Simulation summary

Task: estimate the r2SCAN + dilute-defect thermodynamics result for PdAl [P213] (0.2 at% Al above stoichiometry) (remark: this method missed its lab check on diffusion in compounds).
Answer: Q_eff (E_f + E_m) for diffusion via Al vacancies at 300 °C 3.59 eV, Q_eff (E_f + E_m) for diffusion via Pd vacancies at 300 °C 2.85 eV, Arrhenius activation energy of Al antisite-vacancy pair diffusion at 300 °C, including defect formation and migration 2.90 eV, Arrhenius activation energy of Pd antisite-vacancy pair diffusion at 300 °C, including defect formation and migration 6.59 eV, total effective activation energy for diffusion by vacancy pairs (divacancies) at 300 °C, formation plus migration 4.01 eV and apparent activation energy for interstitial-mediated diffusion at 300 °C, Al interstitial, formation plus migration 3.10 eV

Task: estimate the PBEsol + dilute-defect thermodynamics result for Al3Zr [I4/mmm] (0.2 at.% excess Al, D023 structure) (remark: the same calculation in r2SCAN missed its lab check on diffusion in compounds).
Answer: apparent activation energy for diffusion parallel to c by the Al vacancy mechanism at 300 °C, formation and migration energies combined 3.23 eV

Q: What does PBEsol + dilute-defect thermodynamics give for Al5W [P6322] (0.2 at% W above stoichiometry) (remark: the same calculation in r2SCAN missed its lab check on diffusion in compounds)?
A: The effective activation energy for Al-vacancy-mediated diffusion in the basal plane at 300 °C (formation + migration) is 1.74 eV, the effective activation energy for diffusion in the basal plane via the Al antisite-vacancy pair at 300 °C (formation + migration) is 10.48 eV and the effective activation energy for Al interstitial-mediated diffusion in the basal plane at 300 °C (formation + migration) is 4.98 eV.

Task: estimate the PBEsol + dilute-defect thermodynamics result for Al5Mo [R-3c] (0.2 at% Al above stoichiometry) (remark: the same calculation in r2SCAN missed its lab check on diffusion in compounds).
Answer: effective activation energy for Al-vacancy-mediated diffusion in the basal plane at 300 °C (formation + migration) 1.52 eV, effective activation energy for diffusion in the basal plane via the Al antisite-vacancy pair at 300 °C (formation + migration) 4.11 eV, effective activation energy for diffusion in the basal plane via the Mo antisite-vacancy pair at 300 °C (formation + migration) 5.75 eV and effective activation energy for Al interstitial-mediated diffusion in the basal plane at 300 °C (formation + migration) 4.59 eV

Q: What does r2SCAN + dilute-defect thermodynamics give for AuAl [P21/m] (0.2 at.% excess Al, cell with β = 92°) (remark: this method missed its lab check on diffusion in compounds)?
A: The effective activation energy for diffusion via Al vacancies along the b axis at 300 °C (formation + migration) is 1.90 eV and the Q_eff for Au interstitial-mediated diffusion, ∥ b, 300 °C (E_f + E_m) is 2.71 eV.

Q: What does RPBE + dilute-defect thermodynamics give for Al3Sc (scandium trialuminide) [Pm-3m] (0.2 at% Sc above stoichiometry) (remark: the same calculation in r2SCAN missed its lab check on diffusion in compounds)?
A: The Q_eff (E_f + E_m) for diffusion via Al vacancies at 300 °C is 1.60 eV, the Arrhenius activation energy of Al antisite-vacancy pair diffusion at 300 °C, including defect formation and migration is 8.31 eV, the Arrhenius activation energy of Sc antisite-vacancy pair diffusion at 300 °C, including defect formation and migration is 1.67 eV and the apparent activation energy for interstitial-mediated diffusion at 300 °C, Sc interstitial, formation plus migration is 3.43 eV.

Task: estimate the r2SCAN + dilute-defect thermodynamics result for Pt2Al3 [P-3m1] (0.2 at% Al above stoichiometry) (remark: this method missed its lab check on diffusion in compounds).
Answer: effective activation energy for Al-vacancy-mediated diffusion in the basal plane at 300 °C (formation + migration) 3.70 eV, effective activation energy for Pt-vacancy-mediated diffusion in the basal plane at 300 °C (formation + migration) 3.17 eV, effective activation energy for diffusion in the basal plane via the Pt antisite-vacancy pair at 300 °C (formation + migration) 8.01 eV, effective activation energy for Al interstitial-mediated diffusion in the basal plane at 300 °C (formation + migration) 1.94 eV and effective activation energy for Pt interstitial-mediated diffusion in the basal plane at 300 °C (formation + migration) 4.90 eV

Q: What does r2SCAN + dilute-defect thermodynamics give for Al2Lu [Fd-3m] (0.2 at% Al above stoichiometry) (remark: this method missed its lab check on diffusion in compounds)?
A: The Q_eff (E_f + E_m) for diffusion via Al vacancies at 300 °C is 3.11 eV, the Q_eff (E_f + E_m) for diffusion via Lu vacancies at 300 °C is 1.69 eV, the Arrhenius activation energy of Al antisite-vacancy pair diffusion at 300 °C, including defect formation and migration is 2.28 eV, the Arrhenius activation energy of Lu antisite-vacancy pair diffusion at 300 °C, including defect formation and migration is 6.59 eV, the total effective activation energy for diffusion by vacancy pairs (divacancies) at 300 °C, formation plus migration is 3.60 eV and the apparent activation energy for interstitial-mediated diffusion at 300 °C, Al interstitial, formation plus migration is 3.75 eV.

Task: estimate the r2SCAN + dilute-defect thermodynamics result for PtAl [P213] (0.2 at% Al above stoichiometry) (remark: this method missed its lab check on diffusion in compounds).
Answer: Q_eff (E_f + E_m) for diffusion via Al vacancies at 300 °C 3.91 eV, Q_eff (E_f + E_m) for diffusion via Pt vacancies at 300 °C 2.74 eV, Arrhenius activation energy of Al antisite-vacancy pair diffusion at 300 °C, including defect formation and migration 2.76 eV, Arrhenius activation energy of Pt antisite-vacancy pair diffusion at 300 °C, including defect formation and migration 7.73 eV, apparent activation energy for interstitial-mediated diffusion at 300 °C, Al interstitial, formation plus migration 4.04 eV and apparent activation energy for interstitial-mediated diffusion at 300 °C, Pt interstitial, formation plus migration 6.30 eV

Q: What does RPBE + dilute-defect thermodynamics give for ZrAl [Cmcm] (0.2 at% Zr above stoichiometry) (remark: the same calculation in r2SCAN missed its lab check on diffusion in compounds)?
A: The Q_eff (E_f + E_m) for diffusion via Al vacancies, ∥ a, 300 °C is 3.31 eV, the Q_eff (E_f + E_m) for diffusion via Zr vacancies, ∥ a, 300 °C is 4.79 eV, the effective activation energy for diffusion along a via the Al antisite-vacancy pair at 300 °C (formation + migration) is 7.03 eV, the effective activation energy for diffusion along a via the Zr antisite-vacancy pair at 300 °C (formation + migration) is 2.67 eV, the total effective diffusion barrier (formation + migration) for Al_i along [100] at 300 °C is 3.55 eV and the total effective diffusion barrier (formation + migration) for Zr_i along [100] at 300 °C is 3.90 eV.

Task: estimate the PBEsol + dilute-defect thermodynamics result for Al3Ti (titanium trialuminide) [I4/mmm] (Ti-rich by 0.2 at.%, D0_22 phase) (remark: the same calculation in r2SCAN missed its lab check on diffusion in compounds).
Answer: effective activation energy for Al-vacancy-mediated diffusion in the basal plane at 300 °C (formation + migration) 2.80 eV, effective activation energy for Ti-vacancy-mediated diffusion in the basal plane at 300 °C (formation + migration) 5.15 eV, effective activation energy for diffusion in the basal plane via the Al antisite-vacancy pair at 300 °C (formation + migration) 7.95 eV, effective activation energy for diffusion in the basal plane via the Ti antisite-vacancy pair at 300 °C (formation + migration) 3.06 eV, effective E_a of diffusion by the divacancy mechanism at 300 °C, basal plane, sum of formation and migration energies 5.45 eV and effective activation energy for Al interstitial-mediated diffusion in the basal plane at 300 °C (formation + migration) 3.69 eV

Task: estimate the RPBE + dilute-defect thermodynamics result for Al2Ti [Cmmm] (off-stoichiometric with 0.2 at% extra Ti, axes chosen so that a < b) (remark: the same calculation in r2SCAN missed its lab check on diffusion in compounds).
Answer: Q_eff (E_f + E_m) for diffusion via Al vacancies, ∥ a, 300 °C 2.21 eV, Q_eff (E_f + E_m) for diffusion via Ti vacancies, ∥ a, 300 °C 4.17 eV, effective activation energy for diffusion along a via the Al antisite-vacancy pair at 300 °C (formation + migration) 6.10 eV, effective activation energy for diffusion along a via the Ti antisite-vacancy pair at 300 °C (formation + migration) 2.27 eV and total effective diffusion barrier (formation + migration) for Al_i along [100] at 300 °C 4.01 eV